Calculated properties

r2SCAN run on Eu3Al2P4 in C2/c, (110) slab, AlP-terminated, with Eu beneath finished: mean tensile surface stress (τ11 + τ22)/2 = 0.8 N/m
r2SCAN run on alpha-Ta3Ge, (110) slab, Ta-terminated, with Ta, Ta and Ge beneath finished: mean tensile surface stress (τ11 + τ22)/2 = 0.2 N/m
r2SCAN run on CuSeO4 in P21/m, (001) slab, terminated by O (out of SeO), with Se (out of SeO) and 2 O beneath finished: mean tensile surface stress (τ11 + τ22)/2 = 0.8 N/m
r2SCAN run on Ti4VRh3 in I4/mmm, (101) slab, terminated by a half layer of V, with Ti beneath finished: mean tensile surface stress (τ11 + τ22)/2 = 1.6 N/m
r2SCAN run on Mo2As3 in C2/m, (001) slab, MoAs-terminated, with As beneath finished: mean tensile surface stress (τ11 + τ22)/2 = 1.6 N/m
r2SCAN+rVV10 run on La2TeS2 in P-3m1, (0001) slab, S-terminated, with La beneath finished: mean tensile surface stress (τ11 + τ22)/2 = 2.4 N/m
r2SCAN run on 2H β-CuSCN, (10-10) slab, CuSCN-terminated, with CuSCN beneath finished: mean tensile surface stress (τ11 + τ22)/2 = -0.6 N/m
r2SCAN run on FeSe2 in Pa-3, (110) slab, terminated by a half layer of Se, with FeSe and Se beneath finished: mean tensile surface stress (τ11 + τ22)/2 = 0.3 N/m
r2SCAN run on C15 EuRh2, (111) slab, terminated by a half layer of Rh, with Eu beneath finished: mean tensile surface stress (τ11 + τ22)/2 = 2.6 N/m
r2SCAN run on DyCrB4 in Pbam, (100) surface, ending in B (out of DyCrB2) over B, DyCrB (out of DyCrB2) and B finished: mean tensile surface stress (τ11 + τ22)/2 = 1.0 N/m
r2SCAN run on Ca2PdCu in P21/m, (001) slab, Ca-terminated, with Pd beneath finished: mean tensile surface stress (τ11 + τ22)/2 = 0.9 N/m
r2SCAN run on ordered TiGe0.5Si0.5 in P21/m, (100) slab, Ti-terminated, with Ge beneath finished: mean tensile surface stress (τ11 + τ22)/2 = 1.6 N/m
r2SCAN+rVV10 run on BaAuAs in P63/mmc, (0001) slab, terminated by a half layer of Ba, with AuAs beneath finished: mean tensile surface stress (τ11 + τ22)/2 = 0.5 N/m
r2SCAN run on Eu2BiS4 in Pnma, (101) slab, Bi-terminated, with S and Eu beneath finished: mean tensile surface stress (τ11 + τ22)/2 = 0.6 N/m
r2SCAN run on Mn7Pd9 in I4/mmm, (111) slab, Mn7Pd9-terminated, with Mn7Pd9 beneath finished: mean tensile surface stress (τ11 + τ22)/2 = 1.2 N/m
r2SCAN run on AgInSbS4 in Imma, (103) surface, ending in half a plane of Sb over 3 S finished: mean tensile surface stress (τ11 + τ22)/2 = 0.2 N/m
r2SCAN run on Er2Rh3Si in R-3m, (10-11) surface, ending in half a plane of Rh over Er finished: mean tensile surface stress (τ11 + τ22)/2 = 3.0 N/m
r2SCAN run on Mg3Au in P63/mmc, (10-10) slab, terminated by a half layer of Mg, with Mg2Au beneath finished: mean tensile surface stress (τ11 + τ22)/2 = 1.6 N/m
r2SCAN+rVV10 run on BaCa2Se3 in P-3m1, (10-11) slab, terminated by a half layer of Ba, with Se beneath finished: mean tensile surface stress (τ11 + τ22)/2 = 0.6 N/m
r2SCAN+rVV10 run on NbS4 in C2/c, (11-1) slab, terminated by 3 S, with S beneath finished: mean tensile surface stress (τ11 + τ22)/2 = 0.0 N/m
r2SCAN run on rocksalt LaN, (100) slab, LaN-terminated, with LaN beneath finished: mean tensile surface stress (τ11 + τ22)/2 = 2.3 N/m
r2SCAN run on τ-Ni20AlB14, (111) slab, B-terminated, with 3 Ni beneath finished: mean tensile surface stress (τ11 + τ22)/2 = 3.4 N/m
r2SCAN run on Nd2Zn5Sn in Cmcm, (001) slab, terminated by a half layer of NdZnSn, with Zn beneath finished: mean tensile surface stress (τ11 + τ22)/2 = 0.2 N/m
r2SCAN run on CaHg2 in P6/mmm, (10-10) slab, Hg-terminated, with Ca beneath finished: mean tensile surface stress (τ11 + τ22)/2 = 0.5 N/m
r2SCAN run on ordered ZnSe0.2S0.8 in I-4m2, (1110) slab, Zn5SeS4-terminated, with Zn5SeS4 beneath finished: mean tensile surface stress (τ11 + τ22)/2 = 0.2 N/m
r2SCAN run on ScMn2Ga5 in I4/mmm, (101) slab, terminated by a half layer of Ga, with Ga and Mn beneath finished: mean tensile surface stress (τ11 + τ22)/2 = 1.2 N/m
r2SCAN run on tetragonal GeP in I4mm, (110) slab, GeP-terminated, with GeP beneath finished: mean tensile surface stress (τ11 + τ22)/2 = 0.5 N/m
r2SCAN run on ScGeO in P4/nmm, (100) slab, terminated by a half layer of ScGeO, with ScGeO beneath finished: mean tensile surface stress (τ11 + τ22)/2 = 1.0 N/m
r2SCAN run on CoB in Pnma, (100) slab, Co-terminated, with B beneath finished: mean tensile surface stress (τ11 + τ22)/2 = 2.0 N/m
r2SCAN+rVV10 run on LaZnSbS in R-3m, (10-11) slab, Zn-terminated, with Sb and S beneath finished: mean tensile surface stress (τ11 + τ22)/2 = 1.3 N/m
r2SCAN run on IrIn3 in Pnma, (010) slab, In-terminated, with IrIn beneath finished: mean tensile surface stress (τ11 + τ22)/2 = 1.5 N/m
r2SCAN run on LiYCu2P2 in P-3m1, (10-10) slab, terminated by a half layer of LiY, with CuP beneath finished: mean tensile surface stress (τ11 + τ22)/2 = 0.0 N/m